Computed values

r²SCAN predicts that cubic Ba<sub>2</sub>BiTaO<sub>6</sub> has a crystal density of 7.93 g cm⁻³, a decomposition energy ΔE<sub>d</sub> (compound minus competing phases) of 25 meV atom⁻¹ and a cohesive energy per atom of 5.89 eV per atom.
PBE predicts that orthorhombic Rb<sub>2</sub>WO<sub>4</sub> (space group Cmcm, #63) has a crystal density of 4.31 g cm⁻³, a decomposition energy ΔE<sub>d</sub> (compound minus competing phases) of 2 meV atom⁻¹ and a cohesive energy per atom of 5.42 eV per atom.
r²SCAN gives rhombohedral Pa<sub>2</sub>O<sub>4</sub>S (space group R-3m, #166) a crystal density of 8.59 g cm⁻³, a decomposition energy ΔE<sub>d</sub> (compound minus competing phases) of 68 meV atom⁻¹ and a cohesive energy per atom of 7.26 eV per atom.
r²SCAN predicts that triclinic Hg<sub>4</sub>SO<sub>4</sub> (space group P1, #1) has a crystal density of 8.22 g cm⁻³, a decomposition energy ΔE<sub>d</sub> (compound minus competing phases) of 32 meV atom⁻¹ and a cohesive energy per atom of 2.58 eV per atom.
PBE predicts that Cs5GdO3S (space group P1) has a crystal density of 4.28 g cm⁻³, a decomposition energy ΔE<sub>d</sub> (compound minus competing phases) of 56 meV atom⁻¹ and a cohesive energy per atom of 3.54 eV per atom.
r2SCAN+rVV10 predicts that monoclinic Rb<sub>2</sub>K<sub>3</sub>PuCl<sub>8</sub> (space group C2/m, #12) has a crystal density of 2.89 g cm⁻³, a decomposition energy ΔE<sub>d</sub> (compound minus competing phases) of 64 meV atom⁻¹ and a cohesive energy per atom of 3.66 eV per atom.
r2SCAN+rVV10 gives monoclinic GdBi<sub>3</sub>O<sub>6</sub> (space group C2/m, #12) a crystal density of 8.22 g cm⁻³ and a cohesive energy per atom of 4.80 eV per atom.
r2SCAN+D4 predicts that TiSb2O6 (space group P3) has a crystal density of 5.44 g cm⁻³.
r2SCAN+rVV10 gives BaFeON (space group I212121) a crystal density of 5.87 g cm⁻³, a decomposition energy ΔE<sub>d</sub> (compound minus competing phases) of 133 meV atom⁻¹ and a cohesive energy per atom of 5.07 eV per atom.
r²SCAN gives double perovskite Ba<sub>2</sub>YTaO<sub>6</sub> (space group Fm-3m, #225) a crystal density of 7.03 g cm⁻³, a decomposition energy ΔE<sub>d</sub> (compound minus competing phases) of -84 meV atom⁻¹ and a cohesive energy per atom of 6.80 eV per atom.
r²SCAN gives CsTa(PO4)2 (space group C2/m) a crystal density of 4.11 g cm⁻³, a decomposition energy ΔE<sub>d</sub> (compound minus competing phases) of -26 meV atom⁻¹ and a cohesive energy per atom of 5.87 eV per atom.
r2SCAN+rVV10 gives half-Heusler ScPtSb a crystal density of 9.47 g cm⁻³, a decomposition energy ΔE<sub>d</sub> (compound minus competing phases) of -250 meV atom⁻¹ and a cohesive energy per atom of 5.67 eV per atom.